{"formula": "Fe₃Co₂Ni", "sg": "No. 65", "case": "-1% uniaxial strain along [010]", "xc": "EAM (force field)", "remark": "doubtful: it relaxed to a cell whose proportions differ from the given one's by over 8%", "E(ε) − E(0) [meV/atom]": 0.498, "uniaxial stress σ (positive in tension) [GPa]": -1.380}